{"formula": "O_ads on Pd(111) covered with one monolayer of Ir (strain = +0.5%)", "xc": "HSE06 (our DFT code, free layers: 2, k points: 12, layers: 4, spin orbit: True)", "O adsorption energy at 1/4 ML [eV]": -2.51, "change in work function at 1/4 ML [eV]": 0.27}
{"formula": "P for Si in plane 2 (site 3, with 1 Ti, 2 Ge and 2 Si as neighbours) at a contact of amorphous Ti0.62(Si,Ge)0.38 on Si0.5Ge0.5, sample 2", "xc": "HSE06 (VASP, unrelaxed, k points: 2)", "segregation energy from the bulk [eV]": -0.55, "shift of the electron barrier [eV]": -0.260}